One impact of a neutral 25 eV H atom on amorphous SiO2 with 4.1 Si-CH3 per nm² (incident along the normal, aimed at a point 0.1 Å from the highest Si atom, on a line that passes 1.28 Å from H 1.7 Å above the top and 1.40 Å from C 0.8 Å above the top, slab at 0 K, depths below the host's highest atom, negative above it) was studied in r2SCAN molecular dynamics (remark: the pseudopotentials make the closest collision's repulsion too low; one trajectory, not a mean; a learned potential made the glass), where its change in potential energy ΔU at t = 0.1 fs equals -0.01 eV, its change in potential energy ΔU at t = 1 fs equals -0.01 eV, its change in potential energy ΔU at t = 2 fs equals 0.04 eV, its change in potential energy ΔU at t = 2.9 fs equals 0.27 eV, its change in potential energy ΔU at t = 3.8 fs equals 0.88 eV and its change in potential energy ΔU at t = 4.7 fs equals 1.69 eV.

One impact of a neutral 25 eV Kr atom on adsorbate-free buckled-dimer Si(100)-p(2×2) surface (normal incidence, impact parameters 1.79 Å to top-layer Si and 0.84 Å to Si at depth 1.4 Å, slab at 0 K, depth measured from the topmost host atom, positive inward) was studied in r2SCAN molecular dynamics (remark: one trajectory, not a mean), where its change in potential energy ΔU at t = 461.9 fs equals 8.17 eV.

The recoil ejection of SiO from the surface of initially bare β-Si3N4(10-10), then modified (2 N replaced by 3 O: 3.0 per nm²) (kick along the outward normal to the group SiO as a whole with ligands that it shared with its neighbours, which has 2 Si-N, 1 Si-O and 1 O-Si bonds to the surface and whose Si lies 0.88 Å below the highest atom, 1.32 nm² cell at 0 K, one trajectory after a recoil of 13.9 eV) was studied in r2SCAN molecular dynamics, where its change in potential energy ΔU at t = 118.66 fs equals 10.67 eV.

Within r2SCAN molecular dynamics, the recoil ejection of Hf from the surface of rearranged form of bare monoclinic HfO2(001), then modified (O replaced by S: 0.9 per nm²) (kick along the outward normal to the Hf atom, which has 5 Hf-O and 1 Hf-S bonds to the surface and lies 0.88 Å below the highest atom, 1.06 nm² cell at 0 K, one trajectory after a recoil of 15.38 eV) (remark: may be off, as the trajectory didn't conserve energy well) is found to have a change in potential energy ΔU at t = 131.11 fs of 11.28 eV, a change in potential energy ΔU at t = 172.74 fs of 11.77 eV, a change in potential energy ΔU at t = 219.7 fs of 11.86 eV and a change in potential energy ΔU at t = 269.36 fs of 12.30 eV.

One impact of a neutral 35 eV Ar atom on molybdenum (110) with 0.5 monolayer of adsorbed oxygen in threefold hollow sites, forming a (2×1) superstructure (perpendicular incidence, impact site 0.1 Å from the centre of the largest hollow among the top atoms, path missing Mo (0.1 Å below the top) by 1.57 Å and Mo (0.1 Å below the top) by 1.60 Å, slab temperature 0 K, depth origin at the host's highest atom, increasing downward) was studied in r2SCAN molecular dynamics (remark: one trajectory, not a mean), where its change in potential energy ΔU at t = 1 fs equals -0.04 eV, its change in potential energy ΔU at t = 6 fs equals 0.00 eV, its change in potential energy ΔU at t = 11 fs equals 0.40 eV, its change in potential energy ΔU at t = 16 fs equals 1.89 eV, its change in potential energy ΔU at t = 21.1 fs equals 6.39 eV and its change in potential energy ΔU at t = 27.8 fs equals 17.51 eV.

The recoil ejection of Ru from the surface of clean Ru(0001) surface after addition of 5.3 O/nm² (Ru given 11.19 eV along the outward surface normal, 9 Ru-Ru and 2 Ru-O bonds to the rest of the surface, Δz = 1.21 Å below the highest atom, 0.76 nm² cell, 0 K, single run) was studied in r2SCAN molecular dynamics, where its change in potential energy ΔU at t = 13.1 fs equals 1.64 eV, its change in potential energy ΔU at t = 24.27 fs equals 2.44 eV, its change in potential energy ΔU at t = 38.78 fs equals 4.14 eV, its change in potential energy ΔU at t = 51.82 fs equals 5.19 eV, its change in potential energy ΔU at t = 69.2 fs equals 6.10 eV and its change in potential energy ΔU at t = 87.2 fs equals 6.96 eV.

Within r2SCAN molecular dynamics, one impact of a neutral 50 eV Ar atom on bare Si0.5Ge0.5(100)-p(2×2) with asymmetric dimers (incident at 55° from the normal, on a line that passes 0.66 Å from Si 3.0 Å below the top and 1.91 Å from Si 1.8 Å below the top, slab at 0 K, depths below the host's highest atom, negative above it) (remark: one trajectory, not a mean) is found to have a change in potential energy ΔU at t = 218.3 fs of 25.92 eV and a change in potential energy ΔU at t = 596.3 fs of 16.97 eV.

Within r2SCAN molecular dynamics, the recoil ejection of CuCl from the surface of clean Cu(111) surface after addition of 6.1 Cl/nm² (outward normal recoil on the CuCl moiety as a whole, bridging ligands shared with neighbours included, surface coordination 9 Cu-Cu/2 Cl-Cu, Cu 1.86 Å down from the highest atom, 0.66 nm² surface cell, 0 K, 6.766 eV, one trajectory) is found to have a change in potential energy ΔU at t = 125.63 fs of 3.66 eV, a change in potential energy ΔU at t = 147.58 fs of 3.77 eV, a change in potential energy ΔU at t = 176.81 fs of 3.93 eV, a change in potential energy ΔU at t = 203.26 fs of 4.51 eV, a change in potential energy ΔU at t = 243.45 fs of 5.20 eV and a change in potential energy ΔU at t = 292.35 fs of 5.16 eV.